According to r2SCAN on HSE06 geometries, Ca on Ga's site next to Cd on Ga's site in wurtzite GaN (space group P63mc) (charge +1, spin 3/2, about C1 symmetry, nucleus: Ga with 4 N at 1.91 to 1.95 Å, 4.09 Å from the atom with the most spin) (remark: a state with opposed spins is lower; the ground state is unsure; the isotropic part lacks core polarization; in a test radical the isotropic part was over 25% off the all-electron value) has an isotropic ⁶⁹Ga hyperfine coupling a of -34.1 MHz and an axial ⁶⁹Ga hyperfine coupling b (A∥ = a + 2b) of 0.55 MHz. According to DD-PBE0 on HSE06 geometries, the Mg_Ga–C_O center in β-gallium oxide (charge 0, spin 1/2, on the O site with 3 Ga at a mean 1.91 Å and the Ga site with 6 O at a mean 2.00 Å, about C1 symmetry, nucleus: Ga with 3 O at 1.83 to 1.89 Å and 1 C at 1.93 Å, 1.93 Å from the atom with the most spin) (remark: the isotropic part lacks core polarization) has an isotropic ⁶⁹Ga hyperfine coupling a of -102 MHz and an axial ⁶⁹Ga hyperfine coupling b (A∥ = a + 2b) of 9.69 MHz.